DFT results

HSE06 hybrid DFT gives a complex of a substitutional fluorine impurity at the oxygen site and a substitutional gallium impurity at the tin site in tetragonal rutile SnO2 (charge +1, spin 1/2, about Cs symmetry, nucleus: Sn with 6 O at 2.05 to 2.10 Å, 4.71 Å from the atom with the most spin, mean of 2 alike) an integrated spin magnetization in the atom's Voronoi volume of 0.000 electrons and an atomic d spin population ρd (PAW sphere) of 0.001 electrons. PBEsol on HSE06 geometries predicts that a substitutional technetium impurity at the silicon site in beta-Si3N4 (charge -2, spin 1/2, about C1 symmetry, nucleus: Tc with 5 N at 1.96 to 2.45 Å, part of the defect and with the most spin) has an integrated spin magnetization in the atom's Voronoi volume of 0.655 electrons.